{"compound": "Al2BeGeN4", "space_group": "Pmn2_1, orthorhombic", "method": "a fit to the RPA's screening (on r2SCAN's bands)", "inverse screening length [Å⁻¹]": 1.41}
{"compound": "CAsOF7", "space_group": "Cm, monoclinic", "method": "rev-vdW-DF2", "calculated band gap [eV]": 5.0}
{"compound": "IrReBaB2", "space_group": "I-4m2, tetragonal", "method": "r2SCAN", "modulus of elasticity in shear [GPa]": 45, "Young's modulus [GPa]": 118}
{"compound": "Nb3Cu7Cs2Te12", "space_group": "Imm2, orthorhombic", "system": "temperature: 300, bands: hse06, carriers: electrons, doping: 19", "method": "r2SCAN's bands fitted to HSE06's (with spin-orbit coupling)", "E_g of the adopted band structure in HSE06 with spin-orbit interaction [eV]": 1.54}
{"compound": "AuBe4Cu8AgSi4B2S20", "space_group": "I-4, tetragonal", "method": "r2SCAN", "mass per unit volume [g/cm^3]": 4.09, "E_compound − E_competing phases [meV/atom]": 53, "E_coh [eV/atom]": 4.18}
{"compound": "MgCs2Te2", "space_group": "Cmc2_1, orthorhombic", "method": "r2SCAN+rVV10", "E_form [eV/atom]": -1.2}
{"compound": "Zr5Zn4", "space_group": "I4/mmm", "system": "(107) surface", "method": "r2SCAN", "E_surf [J m-2]": 1.9}
{"compound": "Ta2Hf2C2AsP", "space_group": "P6_3mc, hexagonal", "method": "r2SCAN", "modulus of elasticity in shear [GPa]": 152, "Young's modulus [GPa]": 369}